DFT results

Formula, Space group, Case, Functional, Result
Zn2SeS(11-20) slab, P3m1, t_film = 9.7 Å, r²SCAN+rVV10, calculated direct band gap 2.686 eV
Hf2Se3S, -, sheet, TPSS, valence band maximum below the vacuum level 5.67 eV
HfZr7Si8, C2, -, PBE, average volume per atom 17.6 Å³ per atom
HfZr5N6, Pmmm, "O substituting for N (site 4 of 4), 1 in 12", PBE, D(E) averaged from about 0.4 eV below to about 0.4 eV above E_F 0.323 states/eV per atom
VMoN2, P63/mmc, "neutral vanadium on the Mo site, supercell of 32 atoms", PBE, mean outward relaxation of the nearest neighbours around the defect -0.033 Å; maximum host-atom displacement 0.035 Å
TiSnO4, Cmmm, -, MACE-MPA-0 (machine-learned potential), average volume per atom 11.6 Å³ per atom
ThCr2Si2-type BaRu2As2(101) slab, -, t_film = 7.9 Å, PBEsol, D(E) averaged from about 0.2 eV below to about 0.2 eV above E_F 0.940 states/eV per atom
SnGeSiN4, Imma, -, r2SCAN, a-axis length 5.878 Å; lattice parameter b 5.931 Å; cell parameter along the c axis 8.359 Å